Computed values

PBE0-D3(BJ)/SMD//B3LYP-D4 gives the aqueous cleavage of the In-O bond of [In(OH)3-OSi(OH)3]⁻ (a cluster model of a silicate of In) by F⁻ (3 additional explicit waters, etchant concentration 1 mol/L, via initial coordination of the entering group to the metal) (remark: this method missed its lab check; continuum solvation is poor at so high a charge; includes the metal's uptake of water; the metal may hold too few waters; forms with a further bridge, which can be much lower, were left out) a Gibbs energy of the reactant complex relative to the separated reactants (25 °C) of 15.9 kJ/mol, a Gibbs energy of the first transition state relative to the separated reactants (In-F forms, 25 °C) of 27.7 kJ/mol, a Gibbs energy of the first intermediate relative to the separated reactants (with the bond whole and a new group other than water on the metal, 25 °C) of 11.0 kJ/mol, a Gibbs energy of the second transition state relative to the separated reactants (2 H transfers, 25 °C) of 41.8 kJ/mol, a Gibbs energy of the second intermediate relative to the separated reactants (with the bond whole and a new group other than water on the metal, 25 °C) of 38.9 kJ/mol and a Gibbs energy of the third transition state relative to the separated reactants (In-O breaks, 25 °C) of 41.9 kJ/mol.
r2SCAN meta-GGA predicts that an In atom (bonded to 6 O; 2.60 Å from the defect) at interstitial H (charge -1; as a hydroxyl; nearest metals In at 2.5 Å, In at 2.6 Å, In at 2.6 Å, In at 2.7 Å and Zn at 3.4 Å) in a-InGaZnO (In:Ga:Zn = 5:1:3) (remark: such values missed their lab check, which had only other elements; a learned potential made the glass; it may ionize in a larger cell; metals trap two of the electrons, and in HSE06 such forms are almost never as stable as charge +1; includes a lasting rearrangement of the glass) has a quadrupole coupling C_Q of ¹¹⁵In of -170 MHz and a field-gradient asymmetry η of 0.11.
ωB97X-D3(BJ) gives the reactant complex of the gas-phase reaction Hf(CH3O)(MeCp)2(CH3) + SiH3NHSiH3 → Hf(N(SiH3)2)(CH3O)(MeCp)2 + CH4 (singlet; second reactant: a molecular model of an imide bridge; surface modeled: silicon nitride) a H-C distance (bond that the reaction forms) of 2.93 Å and a H-C Mayer bond order (bond that the reaction forms) of 0.00.
ωB97M-V//ωB97X-D3(BJ) gives gaseous SnEtCl2 (name: dichloro(ethyl)tin) a change in the cation's energy on relaxing from the neutral's geometry of -0.93 eV and a change in the anion's energy on relaxing from the neutral's geometry of -0.62 eV.
vdW-DF2 predicts that Mo(C6H6)2 on clean RuO2(110) (coverage 0.85 per nm², reacted: split into MoC6H6 (on O and Ru) and C6H6 (unbound), 6 Mo-C bonds opened) (remark: the same calculation in r2SCAN+rVV10 missed its lab check; other products may be lower) has a reactive adsorption energy from the gas (negative if exothermic) of -4.09 eV.
ωB97M-V//ωB97X-D3(BJ) predicts that the H⁻ + GaFCl dissociation channel of isolated GaHFCl⁻ (remark: not checked against measurements) has a dissociation energy at 0 K of 3.69 eV.
PBEsol ΔSCF on r2SCAN+rVV10 geometries predicts that a surface Ti atom (bonded to 5 N, and to F of the adsorbate; 0.1 Å below the adsorbate-free surface's top heavy atom) beside reacted hexafluorobutadiene (split into C4F5 (on Ti) and F (on Ti)) on pristine TiN (100) facet (θ = 0.86 nm⁻²) (remark: its lab check passed, but had no case like this; its calibration, in a metal, may not carry over; other products may be lower) has a core-level Ti 2p3/2 binding energy (from the Fermi level, calibrated to one measured line) of 454.93 eV.
r2SCAN+rVV10 predicts that the 180° DW on (21-30) in wurtzite-type ZnO (IDB* wall with one kink per 2.5 unit cells, moving by kink propagation, +2% biaxial strain in the basal plane) has a mean bond length of Zn (inside a domain) of 1.981 Å, a mean bond length of Zn (at the wall) of 1.981 Å and a mean bond length of Zn (at the moving wall's transition state) of 1.990 Å.